DFT results

Mo + La system (two neutral atoms in free space), zero of energy at infinitely separated atoms, lowest electronic state obtained / scalar-relativistic Hartree-Fock (remark: not checked against measurements) / potential energy of interaction with the atoms 1.4 Å apart: 48.36 eV / potential energy of interaction with the atoms 1.5 Å apart: 31.33 eV / potential energy of interaction with the atoms 1.6 Å apart: 20.39 eV / potential energy of interaction with the atoms 1.8 Å apart: 8.562 eV / potential energy of interaction with the atoms 2 Å apart: 3.947 eV / potential energy of interaction with the atoms 2.2 Å apart: 2.132 eV
an isolated pair of neutral S and Te atoms, lowest electronic state found, relative to the separate atoms / scalar-relativistic PBE0 (remark: not checked against measurements) / potential energy of interaction with the atoms 2.2 Å apart: -3.684 eV
He + Au system (two neutral atoms in free space), zero of energy at infinitely separated atoms, lowest electronic state obtained / scalar-relativistic PBE0 (remark: not checked against measurements) / potential energy of interaction with the atoms 1.4 Å apart: 3.285 eV / potential energy of interaction with the atoms 1.5 Å apart: 2.243 eV / potential energy of interaction with the atoms 1.6 Å apart: 1.585 eV / potential energy of interaction with the atoms 1.8 Å apart: 0.860 eV / potential energy of interaction with the atoms 2 Å apart: 0.493 eV / potential energy of interaction with the atoms 2.2 Å apart: 0.283 eV
an isolated pair of neutral Rb and Bi atoms, lowest electronic state found, relative to the separate atoms / scalar-relativistic LDA (remark: not checked against measurements; lacks spin-orbit coupling, which matters here) / potential energy of interaction with the atoms 1.8 Å apart: 13.55 eV / potential energy of interaction with the atoms 2 Å apart: 6.180 eV / potential energy of interaction with the atoms 2.2 Å apart: 2.622 eV / potential energy of interaction with the atoms 2.4 Å apart: 0.962 eV / potential energy of interaction with the atoms 2.6 Å apart: -0.087 eV / potential energy of interaction with the atoms 2.8 Å apart: -0.715 eV
Ca + Ir system (two neutral atoms in free space), zero of energy at infinitely separated atoms, lowest electronic state obtained / scalar-relativistic LDA (remark: not checked against measurements; lacks spin-orbit coupling, which matters here) / potential energy of interaction with the atoms 1.6 Å apart: 1.461 eV / potential energy of interaction with the atoms 1.8 Å apart: -2.807 eV / potential energy of interaction with the atoms 2 Å apart: -3.921 eV
Mo + Tl system (two neutral atoms in free space), zero of energy at infinitely separated atoms, lowest electronic state obtained / scalar-relativistic MP2 (remark: not checked against measurements; lacks spin-orbit coupling, which matters here) / potential energy of interaction with the atoms 1.8 Å apart: 11.33 eV / potential energy of interaction with the atoms 2 Å apart: 4.659 eV / potential energy of interaction with the atoms 2.2 Å apart: 1.552 eV / potential energy of interaction with the atoms 2.4 Å apart: 0.194 eV / potential energy of interaction with the atoms 2.6 Å apart: -0.571 eV
Cr + Au system (two neutral atoms in free space), zero of energy at infinitely separated atoms, lowest electronic state obtained / scalar-relativistic LDA (remark: not checked against measurements) / potential energy of interaction with the atoms 2.2 Å apart: -2.672 eV
Cu + Tc system (two neutral atoms in free space), zero of energy at infinitely separated atoms, lowest electronic state obtained / scalar-relativistic LDA (remark: not checked against measurements) / potential energy of interaction with the atoms 1.3 Å apart: 26.39 eV / potential energy of interaction with the atoms 1.4 Å apart: 15.90 eV / potential energy of interaction with the atoms 1.5 Å apart: 9.139 eV / potential energy of interaction with the atoms 1.6 Å apart: 4.597 eV / potential energy of interaction with the atoms 1.8 Å apart: -0.282 eV / potential energy of interaction with the atoms 2 Å apart: -2.122 eV
Ti + I system (two neutral atoms in free space), zero of energy at infinitely separated atoms, lowest electronic state obtained / scalar-relativistic r2SCAN (remark: not checked against measurements) / potential energy of interaction with the atoms 0.25 Å apart: 11741.7 eV / potential energy of interaction with the atoms 0.3 Å apart: 7557.2 eV / potential energy of interaction with the atoms 0.35 Å apart: 5105.4 eV / potential energy of interaction with the atoms 0.4 Å apart: 3591.5 eV / potential energy of interaction with the atoms 0.45 Å apart: 2613.3 eV / potential energy of interaction with the atoms 0.5 Å apart: 1937.7 eV
Be + Sb system (two neutral atoms in free space), zero of energy at infinitely separated atoms, lowest electronic state obtained / scalar-relativistic LDA (remark: not checked against measurements) / potential energy of interaction with the atoms 0.4 Å apart: 828.4 eV / potential energy of interaction with the atoms 0.45 Å apart: 615.1 eV / potential energy of interaction with the atoms 0.5 Å apart: 467.9 eV / potential energy of interaction with the atoms 0.6 Å apart: 276.7 eV / potential energy of interaction with the atoms 0.7 Å apart: 165.7 eV / potential energy of interaction with the atoms 0.8 Å apart: 101.8 eV
Mg + Sr system (two neutral atoms in free space), zero of energy at infinitely separated atoms, lowest electronic state obtained / scalar-relativistic PBE0 (remark: not checked against measurements) / potential energy of interaction with the atoms 1.1 Å apart: 70.14 eV / potential energy of interaction with the atoms 1.2 Å apart: 50.10 eV / potential energy of interaction with the atoms 1.3 Å apart: 35.62 eV / potential energy of interaction with the atoms 1.4 Å apart: 25.53 eV / potential energy of interaction with the atoms 1.5 Å apart: 18.58 eV / potential energy of interaction with the atoms 1.6 Å apart: 13.79 eV
Sc + Sb system (two neutral atoms in free space), zero of energy at infinitely separated atoms, lowest electronic state obtained / scalar-relativistic LDA (remark: not checked against measurements) / potential energy of interaction with the atoms 2 Å apart: -0.732 eV / potential energy of interaction with the atoms 2.2 Å apart: -2.823 eV / potential energy of interaction with the atoms 2.4 Å apart: -3.478 eV
Li + Sc system (two neutral atoms in free space), zero of energy at infinitely separated atoms, lowest electronic state obtained / scalar-relativistic LDA (remark: not checked against measurements) / potential energy of interaction with the atoms 2.2 Å apart: -0.633 eV / potential energy of interaction with the atoms 2.4 Å apart: -0.827 eV
an isolated pair of neutral Ti and As atoms, lowest electronic state found, relative to the separate atoms / scalar-relativistic LDA (remark: not checked against measurements) / potential energy of interaction with the atoms 0.25 Å apart: 7848.9 eV / potential energy of interaction with the atoms 0.3 Å apart: 5097.4 eV / potential energy of interaction with the atoms 0.35 Å apart: 3505.3 eV / potential energy of interaction with the atoms 0.4 Å apart: 2494.8 eV / potential energy of interaction with the atoms 0.45 Å apart: 1741.6 eV / potential energy of interaction with the atoms 0.5 Å apart: 1239.7 eV
Cl + Sc system (two neutral atoms in free space), zero of energy at infinitely separated atoms, lowest electronic state obtained / scalar-relativistic MP2 (remark: not checked against measurements) / potential energy of interaction with the atoms 0.45 Å apart: 1074.1 eV / potential energy of interaction with the atoms 0.5 Å apart: 808.9 eV / potential energy of interaction with the atoms 0.6 Å apart: 488.9 eV / potential energy of interaction with the atoms 0.7 Å apart: 315.4 eV / potential energy of interaction with the atoms 0.8 Å apart: 198.6 eV / potential energy of interaction with the atoms 0.9 Å apart: 123.1 eV
S + Ni system (two neutral atoms in free space), zero of energy at infinitely separated atoms, lowest electronic state obtained / scalar-relativistic CCSD(T) (remark: not checked against measurements) / potential energy of interaction with the atoms 0.5 Å apart: 857.4 eV / potential energy of interaction with the atoms 0.7 Å apart: 273.3 eV / potential energy of interaction with the atoms 0.8 Å apart: 152.4 eV / potential energy of interaction with the atoms 0.9 Å apart: 88.45 eV / potential energy of interaction with the atoms 1 Å apart: 53.42 eV / potential energy of interaction with the atoms 1.1 Å apart: 32.51 eV
an isolated pair of neutral Mn and Ag atoms, lowest electronic state found, relative to the separate atoms / scalar-relativistic ωB97M-V (remark: not checked against measurements) / potential energy of interaction with the atoms 1.2 Å apart: 55.77 eV / potential energy of interaction with the atoms 1.3 Å apart: 37.16 eV / potential energy of interaction with the atoms 1.4 Å apart: 24.77 eV / potential energy of interaction with the atoms 1.5 Å apart: 16.52 eV / potential energy of interaction with the atoms 1.6 Å apart: 10.61 eV / potential energy of interaction with the atoms 1.8 Å apart: 4.128 eV
Na + Zr system (two neutral atoms in free space), zero of energy at infinitely separated atoms, lowest electronic state obtained / scalar-relativistic r2SCAN (remark: not checked against measurements; r2SCAN's free Zr atom has a configuration that isn't the lowest in CCSD(T)) / potential energy of interaction with the atoms 2.4 Å apart: 0.163 eV / potential energy of interaction with the atoms 2.6 Å apart: -0.244 eV / potential energy of interaction with the atoms 2.8 Å apart: -0.480 eV
an isolated pair of neutral Fe and Cu atoms, lowest electronic state found, relative to the separate atoms / scalar-relativistic CCSD(T) (remark: not checked against measurements) / potential energy of interaction with the atoms 0.25 Å apart: 8051.5 eV / potential energy of interaction with the atoms 0.3 Å apart: 5208.3 eV / potential energy of interaction with the atoms 0.35 Å apart: 3558.3 eV / potential energy of interaction with the atoms 0.4 Å apart: 2484.2 eV / potential energy of interaction with the atoms 0.45 Å apart: 1700.3 eV / potential energy of interaction with the atoms 0.5 Å apart: 1186.6 eV
an isolated pair of neutral Ni and Kr atoms, lowest electronic state found, relative to the separate atoms / scalar-relativistic MP2 (remark: not checked against measurements; less sure, as one determinant describes the pair poorly) / potential energy of interaction with the atoms 2 Å apart: 0.971 eV / potential energy of interaction with the atoms 2.6 Å apart: 0.030 eV / potential energy of interaction with the atoms 2.8 Å apart: -0.009 eV
Cr + Ge system (two neutral atoms in free space), zero of energy at infinitely separated atoms, lowest electronic state obtained / scalar-relativistic Hartree-Fock (remark: not checked against measurements) / potential energy of interaction with the atoms 0.6 Å apart: 683.0 eV / potential energy of interaction with the atoms 0.7 Å apart: 409.1 eV / potential energy of interaction with the atoms 0.8 Å apart: 259.4 eV / potential energy of interaction with the atoms 0.9 Å apart: 167.5 eV / potential energy of interaction with the atoms 1 Å apart: 108.1 eV / potential energy of interaction with the atoms 1.1 Å apart: 69.46 eV
K + Zr system (two neutral atoms in free space), zero of energy at infinitely separated atoms, lowest electronic state obtained / scalar-relativistic PBE0 (remark: not checked against measurements) / potential energy of interaction with the atoms 1.2 Å apart: 61.00 eV / potential energy of interaction with the atoms 1.3 Å apart: 41.91 eV / potential energy of interaction with the atoms 1.4 Å apart: 28.99 eV / potential energy of interaction with the atoms 1.5 Å apart: 19.94 eV / potential energy of interaction with the atoms 1.6 Å apart: 13.65 eV / potential energy of interaction with the atoms 1.8 Å apart: 6.267 eV
As + Hf system (two neutral atoms in free space), zero of energy at infinitely separated atoms, lowest electronic state obtained / scalar-relativistic MP2 (remark: not checked against measurements; lacks spin-orbit coupling, which matters here) / potential energy of interaction with the atoms 1.8 Å apart: 1.457 eV / potential energy of interaction with the atoms 2 Å apart: -2.493 eV
H + Pb system (two neutral atoms in free space), zero of energy at infinitely separated atoms, lowest electronic state obtained / scalar-relativistic Hartree-Fock (remark: not checked against measurements; lacks spin-orbit coupling, which matters here) / potential energy of interaction with the atoms 0.45 Å apart: 200.1 eV / potential energy of interaction with the atoms 0.5 Å apart: 147.6 eV / potential energy of interaction with the atoms 0.6 Å apart: 84.23 eV / potential energy of interaction with the atoms 0.7 Å apart: 50.59 eV / potential energy of interaction with the atoms 0.8 Å apart: 31.42 eV / potential energy of interaction with the atoms 0.9 Å apart: 19.80 eV
an isolated pair of neutral H and Ge atoms, lowest electronic state found, relative to the separate atoms / scalar-relativistic LDA (remark: not checked against measurements) / potential energy of interaction with the atoms 0.25 Å apart: 421.6 eV / potential energy of interaction with the atoms 0.3 Å apart: 273.2 eV / potential energy of interaction with the atoms 0.35 Å apart: 185.5 eV / potential energy of interaction with the atoms 0.4 Å apart: 131.3 eV / potential energy of interaction with the atoms 0.45 Å apart: 96.20 eV / potential energy of interaction with the atoms 0.5 Å apart: 72.30 eV
Li + V system (two neutral atoms in free space), zero of energy at infinitely separated atoms, lowest electronic state obtained / scalar-relativistic ωB97M-V (remark: not checked against measurements) / potential energy of interaction with the atoms 0.7 Å apart: 69.01 eV / potential energy of interaction with the atoms 0.8 Å apart: 43.13 eV / potential energy of interaction with the atoms 0.9 Å apart: 26.84 eV / potential energy of interaction with the atoms 1 Å apart: 16.87 eV / potential energy of interaction with the atoms 1.1 Å apart: 10.94 eV / potential energy of interaction with the atoms 1.2 Å apart: 7.461 eV
an isolated pair of neutral Mg and Y atoms, lowest electronic state found, relative to the separate atoms / scalar-relativistic ωB97M-V (remark: not checked against measurements) / potential energy of interaction with the atoms 1.1 Å apart: 69.56 eV / potential energy of interaction with the atoms 1.2 Å apart: 48.83 eV / potential energy of interaction with the atoms 1.3 Å apart: 34.19 eV / potential energy of interaction with the atoms 1.4 Å apart: 24.22 eV / potential energy of interaction with the atoms 1.5 Å apart: 17.29 eV / potential energy of interaction with the atoms 1.6 Å apart: 12.61 eV
V + Ir system (two neutral atoms in free space), zero of energy at infinitely separated atoms, lowest electronic state obtained / scalar-relativistic ωB97M-V (remark: not checked against measurements) / potential energy of interaction with the atoms 0.3 Å apart: 9852.3 eV / potential energy of interaction with the atoms 0.35 Å apart: 6573.8 eV / potential energy of interaction with the atoms 0.4 Å apart: 4481.7 eV / potential energy of interaction with the atoms 0.45 Å apart: 3136.9 eV / potential energy of interaction with the atoms 0.5 Å apart: 2256.8 eV / potential energy of interaction with the atoms 0.6 Å apart: 1237.4 eV
N + Al system (two neutral atoms in free space), zero of energy at infinitely separated atoms, lowest electronic state obtained / scalar-relativistic ωB97M-V (remark: not checked against measurements) / potential energy of interaction with the atoms 0.7 Å apart: 88.73 eV / potential energy of interaction with the atoms 0.8 Å apart: 57.07 eV / potential energy of interaction with the atoms 0.9 Å apart: 37.01 eV / potential energy of interaction with the atoms 1 Å apart: 23.02 eV / potential energy of interaction with the atoms 1.1 Å apart: 13.21 eV / potential energy of interaction with the atoms 1.2 Å apart: 6.593 eV
an isolated pair of neutral Cl and Tl atoms, lowest electronic state found, relative to the separate atoms / scalar-relativistic CCSD(T) (remark: not checked against measurements; lacks spin-orbit coupling, which matters here) / potential energy of interaction with the atoms 1.6 Å apart: 10.64 eV / potential energy of interaction with the atoms 1.8 Å apart: 1.966 eV / potential energy of interaction with the atoms 2 Å apart: -2.010 eV / potential energy of interaction with the atoms 2.2 Å apart: -3.691 eV
Ar + Ge system (two neutral atoms in free space), zero of energy at infinitely separated atoms, lowest electronic state obtained / scalar-relativistic CCSD(T) (remark: not checked against measurements) / potential energy of interaction with the atoms 1.5 Å apart: 13.90 eV / potential energy of interaction with the atoms 1.6 Å apart: 9.431 eV / potential energy of interaction with the atoms 1.8 Å apart: 4.413 eV / potential energy of interaction with the atoms 2 Å apart: 2.081 eV / potential energy of interaction with the atoms 2.2 Å apart: 0.962 eV / potential energy of interaction with the atoms 2.4 Å apart: 0.417 eV
an isolated pair of neutral He and Rb atoms, lowest electronic state found, relative to the separate atoms / scalar-relativistic LDA (remark: not checked against measurements) / potential energy of interaction with the atoms 2.2 Å apart: 0.350 eV / potential energy of interaction with the atoms 2.4 Å apart: 0.190 eV / potential energy of interaction with the atoms 2.6 Å apart: 0.115 eV / potential energy of interaction with the atoms 2.8 Å apart: 0.077 eV / potential energy of interaction with the atoms 3 Å apart: 0.054 eV / potential energy of interaction with the atoms 3.25 Å apart: 0.035 eV